With r²SCAN, we obtain for the point defect P(Si) (site 4 of 5) in ordered Si0.5Ge0.3Sn0.2 (Cm, no. 8) (1 out of 15) (remark: doubtful) a M_tot per cell of 0.379 Bohr magnetons and a highest spin moment of any atom of 0.026 Bohr magnetons.
With PBEsol+D3, we obtain for the neutral point defect v(Cl) in CaFCl (P4/nmm, no. 129) (biaxial ε∥ = +0.75% on (001), 24 atoms/cell) (remark: doubtful) a M_tot per cell of 1 Bohr magnetons.
Calculations on the point defect N(O) (site 6 of 10) in Ta3VO10 (Pm, no. 6) (5% N-doped) with WC yield a M_tot per cell of 1 Bohr magnetons and a highest spin moment of any atom of 0.781 Bohr magnetons.
With LDA, we obtain for the point defect Sn(In) in AgZn2InSe4 (P1, no. 1) (1 out of 4) (remark: doubtful) a M_tot per cell of 0.450 Bohr magnetons and a highest spin moment of any atom of 0.096 Bohr magnetons.
With PBEsol, we obtain for a neutral O vacancy (site 2 of 3) in KLaTi2O6 (Amm2) (40-atom cell) (remark: doubtful: the moment doesn't fit the electron count, so bands are partly filled on this k-mesh) a M_tot per cell of 1.037 Bohr magnetons and a highest spin moment of any atom of 0.087 Bohr magnetons.
Calculations on the neutral point defect v(Al) in In2AlN3 (P3m1, no. 156) (24-atom host supercell) with PBE yield a M_tot per cell of 3 Bohr magnetons and a highest spin moment of any atom of 0.891 Bohr magnetons.
Calculations on Ge substituting for P (8-fold site) in K8LiAlP4 (C2/m) (25% Ge) with PBEsol yield a M_tot per cell of 1.027 Bohr magnetons and a highest spin moment of any atom of 0.259 Bohr magnetons.
Calculations on Fe substituting for Mo in WMoS2Se2 (P-6m2) (11.1% Fe) with LDA yield a M_tot per cell of 1.999 Bohr magnetons and a highest spin moment of any atom of 1.334 Bohr magnetons.